crystal; symmetry; method; result
monoclinic Sc2IrSi3 (scandium iridium silicide); Cm, monoclinic; DFT-r2SCAN; "unscreened Drude plasma frequency ħω_p 3.53 eV; smallest eigenvalue of the unscreened plasma frequency tensor 2.96 eV; energy of the lowest plasmon mode 18.33 eV; Q_LSP (−ε′/ε″) at 633 nm 0.02; total solar absorptance of an opaque surface 42 %; T_lum (film thickness 10 nm) 22 %"
Y5Ag4In; P4/mmm; DFT-r2SCAN; "ε1 at 633 nm -3.2; imaginary part of the relative permittivity at 633 nm 11"
monoclinic NaRb2AsBr6; P21/c, monoclinic; r2SCAN+rVV10; "effective electron mass in the b direction 0.59 m_0; effective mass of electrons at an angle of 6° to the normal of the ab plane 0.64 m_0; electron effective mass along a direction 6° from [100] 0.91 m_0"
orthorhombic intermetallic YMg3Ga2; Immm, orthorhombic; DFT-r2SCAN; "mean Bader atomic volume of yttrium 18.2 Å^3; mean Bader atomic volume of magnesium 8.8 Å^3; mean Bader atomic volume of gallium 42.5 Å^3"